First-principles data

amorphous HfO2 with 6.7 OH per nm², MoO2Cl2 adsorbed on a full inhibitor layer of butanethiol (bound by BuSH + OH* → C4H9S* + H2O; 3.3 per nm²), 1.19 nm² cell / transition-state theory on rev-vdW-DF2//r²SCAN+rVV10 (remark: not checked against measurements; one patch of a glass that a learned potential made; with estimated vibrations) / Arrhenius activation energy of molecular desorption at 400 °C 0.99 eV / log10 k_des (k_des in s⁻¹) for desorption of the intact molecule at 250 °C 8.4 / log10 k_des (k_des in s⁻¹) for desorption of the intact molecule at 400 °C 10.5 / log10 k_des (k_des in s⁻¹) for desorption of the intact molecule at 550 °C 11.9
amorphous In-Ga-Zn oxide (In:Ga:Zn = 2:1:1), In atom (bonded to 5 O; 2.59 Å from the defect) at interstitial H (charge -1; as a hydroxyl; nearest metals Ga at 2.4 Å, Zn at 2.5 Å, In at 2.6 Å, Zn at 2.7 Å and Ga at 3.1 Å) / r2SCAN (remark: such values missed their lab check, which had only other elements; a learned potential made the glass; metals trap two of the electrons, and in HSE06 such forms are almost never as stable as charge +1; includes a lasting rearrangement of the glass) / ¹¹⁵In quadrupole coupling C_Q (eQV_zz/h) -214 MHz / asymmetry parameter η of the electric field gradient tensor 0.87
zinc-blende indium(III) arsenide (F-43m), Ag in an interstitial position, in the growth that favours it most, with chemical potentials relative to the elements of 0 eV for Ag / r²SCAN+rVV10 with HSE06 band edges + a hydrogenic model with r²SCAN's band mass (remark: a lower state may be missing; not checked against measurements) / E_f(q = 0, E_F = E_VBM) 1.06 eV
interfacial fluorine interstitial in coincidence-matched tetragonal MoSi2(110)/3C-SiC(111) with the SiC slab terminated by Si, one solute atom per 0.71 nm², matched at 4:9 surface cells, rotated by 0.1°, SiC strained by -2% and -2.3% / r2SCAN (remark: this method missed its lab check; an idealized interface, with no sites tried inside the SiC; includes a transfer of charge that parted faces wouldn't have) / free-surface minus interface segregation energy per solute atom (Rice-Wang, negative = embrittling), with the solute on the SiC fracture surface -3.39 eV / change in work of separation per unit area, solute on the SiC fracture surface -0.77 J m-2
dissociation of adsorbed CHOH into HCO* and H* on Si-terminated C54 TiSi2(111) / rev-vdW-DF2 (remark: not checked against measurements) / reaction energy at infinite separation of the adsorbed species -0.80 eV
the gas-phase ligand exchange Ti(N(CH3)2)3Cp + BH3 → TiH(N(CH3)2)2Cp + BH2N(CH3)2 / PBE0-D3(BJ)//ωB97X-D3(BJ) (remark: not checked against measurements) / TS enthalpy at 298 K relative to separated reactants (singlet pathway, step 2 of 2) -107.4 kJ mol⁻¹
Si0.5Ge0.5(100)-(2×1) slab with every dimer atom bonded to a single H, etch step (*Ge)2(*SiH)GeH + H(g) → (*Ge)2GeH2 + *SiH• (H• breaking the Ge-Si dimer bond, from the Ge side), 1.22 nm² cell / rev-vdW-DF2//r²SCAN+rVV10 (remark: not checked against measurements; one random arrangement of the alloy) / energy of the product relative to the separated reactants -1.26 eV
substitutional Br atom in the topmost atomic layer of the stepped Ir(211) surface, Br relaxes off the site / r²SCAN+rVV10 on rescaled rev-vdW-DF2 geometries (remark: the same calculation in rev-vdW-DF2 missed its lab check on pure metals) / E_sub (Br from HBr(g) − ½H2(g), Ir to Ir(s)) -1.46 eV / segregation energy E_seg with respect to the same type of site at a depth of 4.6 Å (negative if this site is favoured) -6.73 eV
amorphous Si3N4 with 4.3×10¹⁴ cm⁻² NH2 and 4.3×10¹⁴ cm⁻² NH, reaction [C2H3O2]* + MoF6 → F* + [C2H3O2]MoF5 at a full inhibitor layer of acetic acid (bound by AcOH + NH2* → C2H3O2* + NH3; 4.3 per nm²), 1.16 nm² cell / rev-vdW-DF2//r²SCAN+rVV10 (remark: not checked against measurements; its edge-sharing tetrahedra may be unusually reactive; one patch of a glass that a learned potential made; the slab has a lower form) / final-state energy with products adsorbed, relative to reactants at infinite separation -0.65 eV / reaction energy to the fully separated products, referenced to the separated reactants -0.12 eV
gas-phase dissociative electron attachment e⁻ + TiCl3(OEt) → TiCl3 + OEt⁻ / ωB97M-V//ωB97X-D3(BJ) (remark: not checked against measurements) / thermochemical threshold E_th(0 K) 2.28 eV
out-diffusion of carbon at the (110) face of molybdenum, 1.8 C atoms/nm², from its most stable site 2.15 to 4.3 Å deep to that up to 2.15 Å deep / r²SCAN+rVV10 on rescaled rev-vdW-DF2 geometries / overall activation barrier E_a (not ZPE-corrected) 1.58 eV
the (11-26) twin boundary in WC-type TaN / PBEsol (remark: not checked against measurements) / work of separation, W_sep 4.41 J m-2
clean copper (111) versus OH-terminated amorphous HfO2 (6.7 OH/nm²), initial uptake of dichlorobis(cyclopentadienyl)hafnium after the inhibitor acetylacetone (enol) (100 Pa; a layer with a one-molecule gap in each cell wherever it stays), precursor at 10 Pa / transition-state theory on rev-vdW-DF2//r²SCAN+rVV10 (no better than guessing on published processes) (remark: this method missed its lab check on sticking probabilities; first steps on ideal surfaces, not a film's selectivity; one patch of a glass that a learned potential made; the limits are for a further step that takes 1 s or no time; this approach missed its lab check on selectivity; uptake on Cu(111) is rough; uptake on HfO2 may be too low) / lower limit of the common logarithm of the Cu(111)-to-HfO2 uptake-rate ratio at 150 °C 2.2 / lower limit of the common logarithm of the Cu(111)-to-HfO2 uptake-rate ratio at 250 °C 0.1 / upper estimate of log10 of the uptake rate on Cu(111) relative to HfO2 at 150 °C 16.1 / upper estimate of log10 of the uptake rate on Cu(111) relative to HfO2 at 250 °C 15.4
Ga2O3 (amorphous), O atom (bonded to 3 Ga at 1.84 to 1.94 Å) (the lower in coupling of 2 such), defect-free, quenched sample 4 / r²SCAN with semicore states (remark: such values missed their lab check; a learned potential made the glass) / C_Q(¹⁷O) 5.70 MHz
H3PO4 attack on a Si(OSiH3)2(OH)-OSiH3 cluster representing SiO2 with Si–O bond rupture in aqueous medium, 3 further explicit waters, etchant at 1 mol/L, associative path / ωB97M-V/SMD//B3LYP-D4 (remark: this method missed its lab check; the change with temperature is unreliable) / Gibbs energy of activation at 80 °C taken as the largest increase from the reactants or any preceding minimum 87.2 kJ mol⁻¹ / log10 of the pseudo-first-order Eyring rate constant per bond in s⁻¹ at 80 °C and 1 mol/L etchant 0.0 / Gibbs energy of activation at 160 °C taken as the largest increase from the reactants or any preceding minimum 105.4 kJ mol⁻¹ / log10 of the pseudo-first-order Eyring rate constant per bond in s⁻¹ at 160 °C and 1 mol/L etchant 0.2
W-site Pd in free-standing 2H-WS2 single layer / HSE06 (remark: such values missed their lab check) / E(+/0) - E_VBM 0.49 eV / E_CBM - E(+/0) 1.87 eV / vacuum-aligned ε(+1/0) -5.62 eV / E(0/-) - E_VBM 1.62 eV / E_CBM - E(0/-) 0.74 eV / vacuum-aligned ε(0/-1) -4.50 eV